First-principles data

formula	symmetry	case	functional	remark	result
Mg2CdHg4S7	#160	-	r2SCAN	-	harmonic mean of the directional hole effective masses 0.265 m_e
Mn3Rh	#221	(001) biaxial strain, ε = +0.75%	PBEsol+DMFT	-	max. long-lived d moment (PM state) 1.532 μ_B; largest instantaneous d-shell magnetic moment 2.541 μ_B; mass enhancement m*/m 3.224
BeSiAs2	#33	-	r2SCAN	without LO-TO splitting	highest Γ-point phonon frequency 534 cm⁻¹
NiPt3Co4	#21	-	HSE06	doubtful: the cell isn't fully relaxed	density of electronic states g(E) within roughly 0.2 eV on either side of the Fermi level 0.350 states/eV per atom; spin polarization near the Fermi level -30.29 %; maximum spin magnetic moment on a single atom 2.336 μ_B
NaCaSb	#216	-	PBEsol	-	mean atomic volume 32 Å3/atom
anti-CdI2-type Ti2O	P-3m1	+2% uniaxial strain along [1-100]	r2SCAN+D3(BJ)-ATM	-	density of electronic states g(E) within roughly 0.2 eV on either side of the Fermi level 0.319 states/eV per atom; ⟨vF⟩ 4.208 10⁵ m/s; E_strained − E_unstrained 4.331 meV/atom; longitudinal stress in uniaxial tension (+) or compression (−) 5.830 GPa
InAl2BSb4	#156	-	HSE06	-	computed VBM–CBM gap 0.0 eV
nitrosyl fluoride (NOF)	#19	-	GW (G0W0 from LDA)	-	computed direct gap Eg,dir 5.879 eV